DFT results

Compound  Space group  System  Theory  Remark  Result
MgBeZn2Te4  P3m1  -  MACE-MPA-0 (machine-learned potential)  -  C44 15.80 GPa; Hill-averaged Poisson ratio 0.314; polycrystalline P-wave velocity 3.900 km s⁻¹; v_t (polycrystal) 2.032 km s⁻¹; θ_D from the mean sound velocity 219.6 K
MgPtO3  R3c  Cu-for-Mg substitution, 1 in 8  r²SCAN  -  computed widest band gap in the vicinity of the Fermi level 0.806 eV; computed E_gap (HOMO-LUMO) 0.000 eV
CsPb2Cl5(100) slab  Immm  10.8 Å film  r2SCAN+rVV10  -  VBM depth below vacuum 6.30 eV
TiNi2Pd  P4/mmm  -  MS0  doubtful: it includes the strain energy of another functional's geometry  excess enthalpy over a mechanical mixture of Pm-3m TiPd3 and Pm-3m TiNi3 32.60 meV/atom
Fe7Ir  I4/mmm  -  GGA-PBEsol  -  lowest Γ-point phonon frequency excluding acoustic modes (imaginary reported as negative) 153.4 cm-1
BaSrAgSb  F-43m  Pb-for-Sb substitution, 1 in 8  TM  doubtful  substitutional energy 1.07 eV
ScRh2Si2  I4/mmm  -  PET-OMAD-S (machine-learned potential)  -  C44 69.83 GPa; Hill-averaged Poisson ratio 0.301; polycrystalline P-wave velocity 6.312 km s⁻¹; v_t (polycrystal) 3.369 km s⁻¹; θ_D from the mean sound velocity 453.0 K
W2TiMoTe8  P-6m2  neutral Te interstitial, 36-atom cell  r2SCAN-L  doubtful: the cells may differ in a second way, such as a distortion that only some of them made, so their differences needn't come from the stated change  electronic DOS in a window of about ±0.4 eV centered on the Fermi energy 0.246 states/eV per atom